DFT results

substitutional defect (CH₃)_N in an unsupported h-BN monolayer; rev-vdW-DF2; equilibrium charge state at midgap 0.00 e
Si-substituted HfO₂ in the antipolar orthorhombic Pbca structure (6.25% of cation sites) with uncompensated vacancies on 1.56% of the O sublattice, fully relaxed, single Hf₃₀Si₂O₆₃ SQS; HSE06 on r2SCAN+rVV10 geometries (remark: not checked against measurements); total energy relative to the ferroelectric orthorhombic phase (Pca21) 7.7 meV per formula unit
La,Ta-codoped polar orthorhombic HfO₂ (Pca2₁) with 6.25% La and 6.25% Ta on the cation sites, fully relaxed, single Hf₂₈La₂Ta₂O₆₄ SQS; HSE06 on r2SCAN+rVV10 geometries (remark: not checked against measurements); theoretical E_gap (counting any defect levels) 5.31 eV
ferroelectric o-phase (Pca21) Hf₀.₅Zr₀.₅O₂ (001) layer between two grounded Mo (110) contacts, 8 cation planes thick, ordered alloy, bcc Mo strained to fit the film, abrupt single-domain model, polarization counted from cubic fluorite, with Al in place of all the outermost cations and 1/2 O removed for each outermost cation at its top interface, polarized toward the top interface, at the interface that the polarization points toward; r2SCAN+rVV10 (remark: not checked against measurements); interlayer spacing between the last cation layer of the film and the first electrode layer 2.45 Å; first-layer buckling of the electrode 0.30 Å; areal charge density σ of the nearer electrode half from Bader analysis 0.48 e/nm²; average atoms-in-molecules (AIM) charge q(O) of the film's outermost oxygen -1.40 e; maximum height of the film's O atoms above its outermost cation plane 1.22 Å
AlH₃(N(CH₃)₃)/Ir(111); detailed balance with unit sticking on r2SCAN+rVV10//rev-vdW-DF2 (remark: the same calculation in rev-vdW-DF2 missed its lab check on binding energies); log10(k_des/s⁻¹) at 200 °C -38.0; log10(k_des/s⁻¹) at 300 °C -28.4; log10(k_des/s⁻¹) at 400 °C -21.7
otherwise H-passivated 4H-SiC(112̄0), reaction NH2* → NH* + H* (decomposition of an adsorbed fragment; the group's H moves to a surface C atom that is bonded to its site) at two bonded surface atoms (Si-NH2 and bare C), surface cell area 1.07 nm²; HSE06-D3(BJ)//r2SCAN+rVV10 (remark: not checked against measurements); E_rxn 0.41 eV
third transition state in the aqueous oxidation of the Si-H bond of Si(SiH3)2(OH)-H (a cluster model of silicon) by peracetic acid, 3 further explicit waters, etchant at 1 mol/L, multistep oxidation; at this point: H-O forms, Si-H breaks, O-O breaks and 3 H transfers; ωB97M-V/SMD//B3LYP-D4; Wiberg bond index of the Si–H bond to the leaving group 0.59; IAO charge on the central Si atom 0.79 e; leaving-hydrogen IAO charge -0.16 e
2H-aluminum nitride, Ir incorporated on the Al sublattice (IrAl), charge state +2, free-carrier scattering neglected, defect concentration 1 × 10²⁰ cm⁻³; HSE06 (partly with r2SCAN force constants) + T-matrix and Boltzmann transport (remark: the same calculation in r2SCAN missed its lab check on dopants that give free carriers; the defect's scattering is probably a little low; from a small supercell, whose images affect the defect strongly); mean defect scattering rate of 2 THz phonons 150 ns⁻¹; mean defect scattering rate of 3 THz phonons 210 ns⁻¹; mean defect scattering rate of 4 THz phonons 270 ns⁻¹; mean defect scattering rate of 6 THz phonons 78 ns⁻¹; mean defect scattering rate of 8 THz phonons 110 ns⁻¹; mean defect scattering rate of 12 THz phonons 150 ns⁻¹